Computed values

With HSE06, we obtain for a Zn dopant on a Cu site in tetragonal Pd2Cu [I4/mmm, tetragonal] (1 in every 9 substituted) a substitution energy of -1.3 eV.
Calculations on a Sb dopant on a Ge site in hexagonal dinickel germanide [P63/mmc, hexagonal] (1 in every 12 substituted) with SCAN (remark: doubtful: it includes the strain energy of another functional's geometry) yield a substitution energy of 0.9 eV.
With MACE-MPA-0 (machine-learned potential), we obtain for a Sn dopant on a Si site in hexagonal Mn5Si3 [P63/mcm, hexagonal] (1 in every 12 substituted) a substitution energy of 2.5 eV.
Calculations on a Ta dopant on a Zr site (site 2 of 2) in trigonal ZrSnS3Se [P3m1, trigonal] (1 in every 6 substituted) with mBEEF (remark: doubtful: it includes the strain energy of another functional's geometry) yield a substitution energy of 2.6 eV.
With PBEsol, we obtain for an Al dopant on a Si site (5-fold site) in orthorhombic Mg5Si3 [Fmmm, orthorhombic] (1 in every 12 substituted) a substitution energy of 0.7 eV.
Calculations on a Sb dopant on a Zn site in tetragonal Zn4SnGeO8 [I-4m2, tetragonal] (1 in every 8 substituted) with PBEsol (remark: doubtful) yield a substitution energy of 2.1 eV.
With r2SCAN, we obtain for a Hg dopant on an In site in TiAl3-type Pd3In (1 in every 8 substituted) a substitution energy of 1.2 eV.
With HSE06, we obtain for a vanadium dopant on a Mn site in tetragonal MoMnFeAl [P4mm, tetragonal] (1 in every 8 substituted) a substitution energy of -1.2 eV.
With r²SCAN+SOC, we obtain for Ba substituting for Sr in Sr2ScPd7P3 [I-4m2] (1 in 4) a substitution energy of 0.5 eV.
With LDA, we obtain for an Au dopant on a Mg site (site 2 of 2) in orthorhombic magnesium sulfide [Pmmn, orthorhombic] (1 in every 24 substituted) (remark: doubtful: it includes the strain energy of another functional's geometry) a substitution energy of 4.4 eV.
Calculations on Cu substituting for Mn in MnFe3Co3Pt [P4mm] (1 in 4) with PET-OMat-S (machine-learned potential) (remark: not the ground state) yield a substitution energy of 0.2 eV.
Calculations on a Ce dopant on a Ca site in davemaoite (calcium metasilicate) [Pm-3m, cubic] (1 in every 8 substituted) with PBEsol yield a substitution energy of 2.4 eV.
With MS1, we obtain for Os substituting for Ru in Ru3Sn7 [Im-3m] (1 in 12) (remark: doubtful: it includes the strain energy of another functional's geometry) a substitution energy of 0.9 eV.
Calculations on an O dopant on a N site (site 1 of 2) in triclinic Zr4N3 [P-1, triclinic] (1 in every 12 substituted) with r²SCAN+D3(BJ)-ATM yield a substitution energy of -1.4 eV.
With PBEsol, we obtain for a Hf dopant on a Ti site in orthorhombic ZrTiTa2N4 [Pmm2, orthorhombic] (1 in every 4 substituted) a substitution energy of -0.1 eV.
Calculations on Sn substituting for In in LaPd6In [P4/mmm] (1 in 4) with PET-OMat-S (machine-learned potential) yield a substitution energy of -0.3 eV.